r2SCAN predicts that Sm3ReO7 [Amm2, no. 38] has an averaged Sm self-IFC of 213 N/m, an averaged Re self-IFC of 577 N/m and an averaged O self-IFC of 187 N/m. r2SCAN predicts that BaPr2CoS5 [I4/mcm, no. 140] has an averaged Ba self-IFC of 45 N/m, an averaged Pr self-IFC of 117 N/m, an averaged Co self-IFC of 151 N/m and an averaged S self-IFC of 101 N/m. r2SCAN gives sulvanite-type copper niobium sulfide an averaged Cu self-IFC of 76 N/m, an averaged Nb self-IFC of 428 N/m and an averaged S self-IFC of 157 N/m. r2SCAN predicts that BaCeN2 [P63/mmc] has an averaged Ba self-IFC of 93 N/m, an averaged Ce self-IFC of 200 N/m and an averaged N self-IFC of 77 N/m. r²SCAN+U gives ZnInMoF6 [P312, no. 149] an averaged Zn self-IFC of 169 N/m, an averaged In self-IFC of 24 N/m, an averaged Mo self-IFC of 427 N/m and an averaged F self-IFC of 104 N/m. r2SCAN predicts that K3Cu3As2 [R-3m, no. 166] has an averaged K self-IFC of 31 N/m, an averaged Cu self-IFC of 78 N/m and an averaged As self-IFC of 129 N/m. r2SCAN predicts that NiInCr4S8 [F-43m, no. 216] has an averaged Ni self-IFC of 90 N/m, an averaged In self-IFC of 176 N/m, an averaged Cr self-IFC of 184 N/m and an averaged S self-IFC of 160 N/m. r²SCAN+U gives SrFe2(P2O7)2 [P-1, no. 2] an averaged Sr self-IFC of 85 N/m, an averaged Fe self-IFC of 271 N/m, an averaged P self-IFC of 1005 N/m and an averaged O self-IFC of 364 N/m. r2SCAN gives Cr4Al13Si4 [F-43m, no. 216] an averaged Cr self-IFC of 279 N/m, an averaged Al self-IFC of 111 N/m and an averaged Si self-IFC of 202 N/m. r2SCAN gives CuMn2GeS4 [I-42m, no. 121] an averaged Cu self-IFC of 55 N/m, an averaged Mn self-IFC of 106 N/m, an averaged Ge self-IFC of 140 N/m and an averaged S self-IFC of 109 N/m. r2SCAN gives KLiTiF6 [P312, no. 149] an averaged K self-IFC of 41 N/m, an averaged Li self-IFC of 52 N/m, an averaged Ti self-IFC of 521 N/m and an averaged F self-IFC of 128 N/m. r²SCAN+U predicts that MgNi2IrO6 [R3, no. 146] has an averaged Mg self-IFC of 154 N/m, an averaged Ni self-IFC of 217 N/m, an averaged Ir self-IFC of 708 N/m and an averaged O self-IFC of 220 N/m.